Calculated properties

r2SCAN+U shifted to the HSE06 gap run on Li2FeO3 (lithium iron oxide) (C2, no. 5) finished: refractive index at long wavelengths = 2.47, electronic permittivity = 6.09, refractive index at 589 nm = 2.99, birefringence at long wavelengths = 0.134, birefringence at 589 nm = 0.065, onset of direct absorption at 1 per μm = 2.20 eV
r2SCAN+U shifted to the HSE06 gap run on Mn3CrO6 (R-3) finished: refractive index at long wavelengths = 2.50, electronic permittivity = 6.23, refractive index at 589 nm = 2.93, birefringence at long wavelengths = 0.029, birefringence at 589 nm = 0.288, onset of direct absorption at 1 per μm = 2.11 eV